| crystal | symmetry | system | functional | remark | E_surf [J m-2] |
|---|---|---|---|---|---|
| InCuAgSc | F-43m | (110) surface, 9.2-Å-thick slab | PBEsol | - | 1.3 |
| Al6Au3Sr2 | P-62m | (10-10) surface, 6.9-Å-thick slab | SG4 | doubtful: it includes the strain energy of another functional's geometry | 1.1 |
| BeCs4P2 | R-3m | (10-10) surface, 8.6-Å-thick slab | HISS+SOC | doubtful: it includes the strain energy of another functional's geometry | 0.3 |
| ZnSr2Ba2 | I4/mmm | (110) surface, 8.7-Å-thick slab | PBEsol | - | 0.4 |
| Mg3TiNi4 | P4/mmm | (110) surface, 6.3 Å film | HISS | doubtful: it includes the strain energy of another functional's geometry | 1.5 |
| In2Pd4La | I4/mmm | (101) surface, 4.4-Å-thick slab | OFR2 | doubtful: it includes the strain energy of another functional's geometry | 1.1 |
| In2Li3 | R-3m | (10-11) surface, 11.7-Å-thick slab | r²SCAN | doubtful: it includes the strain energy of another functional's geometry | 0.7 |
| MoWTaSi6 | I4mm | (110) surface, 4.5-Å-thick slab | HSE06 | doubtful: it includes the strain energy of another functional's geometry | 2.4 |
| LaBiO2Te | I4mm | (100) surface, 6.1 Å film | BEEF-vdW | doubtful: it includes the strain energy of another functional's geometry | 0.8 |
| RhSn2 | I4/mcm | (101) surface, 10.6 Å film | PBEsol | - | 1.0 |
| FePt2Ni8 | C2/m | (100) surface, 12.3 Å film | r²SCAN | - | 2.3 |
| ZnAcAsO | P4/nmm | (101) surface, 7.6-Å-thick slab | r²SCAN | - | 0.8 |
| Fr2TaCl6 | Fm-3m | (111) surface, 18.0 Å film | PBEsol | - | 0.1 |
| La3Ir3Ga2 | Cmcm | (110) surface, 7.8 Å film | mBEEF | doubtful: it includes the strain energy of another functional's geometry | 1.1 |
| NaCd2InS4 | I-42m | (100) surface, 9.0 Å film | r2SCAN+SOC | doubtful: it includes the strain energy of another functional's geometry | 0.6 |
| D019 SnTi3 | P63/mmc | (10-11) surface, 3.4-Å-thick slab | r²SCAN | - | 1.9 |
| ZnRbP | P-6m2 | (11-20) surface, 8.1-Å-thick slab | HISS+SOC | doubtful: it includes the strain energy of another functional's geometry | 0.5 |
| ScYSb | P4/nmm | (100) surface, 4.3-Å-thick slab | LDA | doubtful: it includes the strain energy of another functional's geometry | 1.4 |
| WTa3C3 | R3m | (11-20) surface, 7.7-Å-thick slab | PBEsol | - | 3.6 |
| Co3Zr2Si4 | Cmce | (110) surface, 4.8-Å-thick slab | LDA | doubtful: it includes the strain energy of another functional's geometry | 2.6 |
| hafnium monoboride (HfB) | Cmcm | (001) surface, 11.2-Å-thick slab | BEEF-vdW | doubtful: it includes the strain energy of another functional's geometry | 2.9 |
| GaZn2Ag | P4/mmm | (110) surface, 4.8-Å-thick slab | HISS | doubtful: it includes the strain energy of another functional's geometry | 0.5 |
| NbTaSnO6 | Cm | (010) surface, 5.8-Å-thick slab | MACE-MPA-0 (machine-learned potential) | - | 0.5 |
| Bi2PtNi | P-3m1 | (10-10) surface, 11.1-Å-thick slab | r2SCAN+rVV10 | - | 0.9 |
| Al2Pd | Fm-3m | (110) surface, 10.4-Å-thick slab | PET-OMat-S (machine-learned potential) | - | 1.1 |
| Fe3Co2 | P4/mmm | (110) surface, 5.9 Å film | MACE-MPA-0 (machine-learned potential) | - | 2.4 |
| NiPdY4 | C2/c | (001) surface, 5.1-Å-thick slab | AM05 | doubtful: it includes the strain energy of another functional's geometry | 1.1 |
| BaSrIn | F-43m | (110) surface, 8.6 Å film | MACE-MPA-0 (machine-learned potential) | - | 0.3 |
| cubic titanium trialuminide | - | (111) surface, 11.4-Å-thick slab | OFR2 | - | 1.1 |
| Sn2Ga3PtCa3 | P-62m | (10-10) surface, 6.2-Å-thick slab | r2SCAN+SOC | doubtful: it includes the strain energy of another functional's geometry | 0.8 |
| GaInNAs | R3m | (11-20) surface, 3.7-Å-thick slab | HSE06 | doubtful: it includes the strain energy of another functional's geometry | 0.2 |
| VTiNb2O8 | Cmmm | (100) surface, 9.9-Å-thick slab | r²SCAN | - | 1.2 |